First-principles data

According to PET-OMAD-S (machine-learned potential), TaNbP2 in Cm has a polycrystalline shear modulus in the Voigt-Reuss-Hill approximation of 100.5 GPa, an isotropic Young's modulus in the Voigt–Reuss–Hill (VRH) scheme of 256.2 GPa and a ν (Hill average) of 0.274.
At the PBEsol level, K4Se3S3 in P1 shows a polycrystalline shear modulus in the Voigt-Reuss-Hill approximation of 9.98 GPa, an isotropic Young's modulus in the Voigt–Reuss–Hill (VRH) scheme of 25.05 GPa, a maximum zone-centre phonon frequency ω_max of the modelled cell of 443.0 cm-1, a ΔE_mix vs. Cmc21 K2S3 and Cmc21 K2Se3 of 27.30 meV atom⁻¹, a ν (Hill average) of 0.255 and a polycrystalline longitudinal sound velocity of 3.243 km/s.
According to PET-MAD-S 1.6 (machine-learned potential), Al3In2P3Sb2 in Cm has a polycrystalline shear modulus in the Voigt-Reuss-Hill approximation of 31.29 GPa, an isotropic Young's modulus in the Voigt–Reuss–Hill (VRH) scheme of 80.09 GPa, a maximum zone-centre phonon frequency ω_max of the modelled cell of 406.9 cm-1, a ΔE_mix vs. Cm In5P3Sb2 and Cm Al5P3Sb2 of 21.49 meV atom⁻¹, a ν (Hill average) of 0.280 and an empirical-model Hv of 4.725 GPa.
According to PET-OMAD-S+D3(BJ) (machine-learned potential), ScNbSi2 in Pmn2_1 has a polycrystalline shear modulus in the Voigt-Reuss-Hill approximation of 90.73 GPa, an isotropic Young's modulus in the Voigt–Reuss–Hill (VRH) scheme of 225.3 GPa, a ν (Hill average) of 0.242, a polycrystalline longitudinal sound velocity of 7.165 km/s, a polycrystalline shear wave velocity of 4.181 km/s and a Debye temperature (elastic) of 553.5 K.
According to MACE-MPA-0 (machine-learned potential), Fe2CoNi2 in Cm has a polycrystalline shear modulus in the Voigt-Reuss-Hill approximation of 73.47 GPa, an isotropic Young's modulus in the Voigt–Reuss–Hill (VRH) scheme of 192.7 GPa and a ν (Hill average) of 0.311.
At the PET-OMat-S (machine-learned potential) level, MoWIr2O8 in P-1 shows a polycrystalline shear modulus in the Voigt-Reuss-Hill approximation of 86.34 GPa, an isotropic Young's modulus in the Voigt–Reuss–Hill (VRH) scheme of 230.1 GPa, a maximum zone-centre phonon frequency ω_max of the modelled cell of 828.0 cm-1, a ΔE_mix vs. P21/c WIrO4 and P21/c MoIrO4 of -12.44 meV atom⁻¹, a ν (Hill average) of 0.333 and a polycrystalline longitudinal sound velocity of 6.013 km/s.
According to EAM (force field), PtAu2Cu9 in P-3m1 has a polycrystalline shear modulus in the Voigt-Reuss-Hill approximation of 31.98 GPa, an isotropic Young's modulus in the Voigt–Reuss–Hill (VRH) scheme of 86.72 GPa, a C11 of 163.0 GPa, a C12 of 76.42 GPa, a C13 of 60.83 GPa and a C33 of 179.8 GPa.
At the r2SCAN level, Si3As4 in P-43m shows a polycrystalline shear modulus in the Voigt-Reuss-Hill approximation of 46.11 GPa, an isotropic Young's modulus in the Voigt–Reuss–Hill (VRH) scheme of 112.2 GPa, a C11 of 111.2 GPa, a C12 of 43.46 GPa, a C44 of 56.68 GPa and a ν (Hill average) of 0.217.